{"formula": "La₂AgF₈", "sg": "C2/m", "xc": "SevenNet-l3i5 (machine-learned potential)", "frequency of the lowest Γ-point optical mode (negative values denote imaginary frequencies) [1/cm]": 48.73}
{"formula": "InSbSe", "sg": "Pm", "xc": "PET-OMAD-S+D3(BJ) (machine-learned potential)", "frequency of the lowest Γ-point optical mode (negative values denote imaginary frequencies) [1/cm]": 32.54}
{"formula": "RbAgS₃", "sg": "C2/c", "xc": "GGA-PBEsol", "frequency of the lowest Γ-point optical mode (negative values denote imaginary frequencies) [1/cm]": 33.50}
{"formula": "MnCoO₄", "sg": "C2/m", "xc": "rVV10", "remark": "doubtful", "frequency of the lowest Γ-point optical mode (negative values denote imaginary frequencies) [1/cm]": 188.7}
{"formula": "KGaSe₂", "sg": "C2/c", "xc": "GGA-PBEsol", "frequency of the lowest Γ-point optical mode (negative values denote imaginary frequencies) [1/cm]": 25.05}
{"formula": "Hf2Co3Al", "sg": "P63/mmc", "xc": "SevenNet-l3i5 (machine-learned potential)", "frequency of the lowest Γ-point optical mode (negative values denote imaginary frequencies) [1/cm]": 45.61}
{"formula": "Y₃Ru₂Ni", "sg": "P4/mmm", "xc": "PET-OMat-S (machine-learned potential)", "frequency of the lowest Γ-point optical mode (negative values denote imaginary frequencies) [1/cm]": 62.58}
{"formula": "RhTeS₂", "sg": "R-3m", "xc": "GGA-PBEsol", "frequency of the lowest Γ-point optical mode (negative values denote imaginary frequencies) [1/cm]": 63.03}
{"formula": "Fe3Pt2Ni", "sg": "C2/m", "xc": "GGA-PBEsol", "frequency of the lowest Γ-point optical mode (negative values denote imaginary frequencies) [1/cm]": 75.90}
{"formula": "Fe4Ni5", "sg": "I4/mmm", "xc": "EAM (force field)", "frequency of the lowest Γ-point optical mode (negative values denote imaginary frequencies) [1/cm]": 210.8}
{"formula": "orthorhombic gersdorffite (NiAsS)", "xc": "PET-OMat-S (machine-learned potential)", "frequency of the lowest Γ-point optical mode (negative values denote imaginary frequencies) [1/cm]": 114.7}
{"formula": "V₅MnRu₆", "sg": "Cmmm", "xc": "PET-OMat-S (machine-learned potential)", "remark": "not the ground state", "frequency of the lowest Γ-point optical mode (negative values denote imaginary frequencies) [1/cm]": 75.85}
{"formula": "Cs₂SrZn₂Se₄", "sg": "C2/m", "xc": "GGA-PBEsol", "frequency of the lowest Γ-point optical mode (negative values denote imaginary frequencies) [1/cm]": 45.30}
{"formula": "Cs₂SnBr₄I₂", "sg": "I4/mmm", "xc": "GGA-PBEsol", "frequency of the lowest Γ-point optical mode (negative values denote imaginary frequencies) [1/cm]": 14.23}
{"formula": "MnCo3Ga4", "sg": "P4/mmm", "xc": "GGA-PBEsol", "frequency of the lowest Γ-point optical mode (negative values denote imaginary frequencies) [1/cm]": 91.79}
{"formula": "AgTeSe₄", "sg": "P2/c", "xc": "PET-OMAD-S (machine-learned potential)", "remark": "doubtful: it relaxed to a cell whose proportions differ from the given one's by over 8%", "frequency of the lowest Γ-point optical mode (negative values denote imaginary frequencies) [1/cm]": 27.25}
{"formula": "PtNiSb₄", "sg": "P2/m", "xc": "MACE-MPA-0 (machine-learned potential)", "frequency of the lowest Γ-point optical mode (negative values denote imaginary frequencies) [1/cm]": 77.85}
{"formula": "NbW₅Mo₄", "sg": "P4/mmm", "xc": "GGA-PBEsol", "frequency of the lowest Γ-point optical mode (negative values denote imaginary frequencies) [1/cm]": 57.97}
{"formula": "Y₃AsS₂", "sg": "P-3m1", "xc": "PET-OMAD-S (machine-learned potential)", "frequency of the lowest Γ-point optical mode (negative values denote imaginary frequencies) [1/cm]": 107.2}
{"formula": "KHSe₃", "sg": "P-1", "xc": "GGA-PBEsol", "frequency of the lowest Γ-point optical mode (negative values denote imaginary frequencies) [1/cm]": 42.60}
{"formula": "Sr₂AlO₄", "sg": "I4/mmm", "xc": "MACE-MPA-0 (machine-learned potential)", "frequency of the lowest Γ-point optical mode (negative values denote imaginary frequencies) [1/cm]": 113.7}
{"formula": "SrPt2Si", "sg": "P6222", "xc": "GGA-PBEsol", "frequency of the lowest Γ-point optical mode (negative values denote imaginary frequencies) [1/cm]": 36.75}
{"formula": "ScPd₅Ag₂", "sg": "I4/mmm", "xc": "MACE-MPA-0 (machine-learned potential)", "frequency of the lowest Γ-point optical mode (negative values denote imaginary frequencies) [1/cm]": 82.65}
{"formula": "In2Al3P5", "sg": "C2", "xc": "MACE-MPA-0 (machine-learned potential)", "frequency of the lowest Γ-point optical mode (negative values denote imaginary frequencies) [1/cm]": 88.34}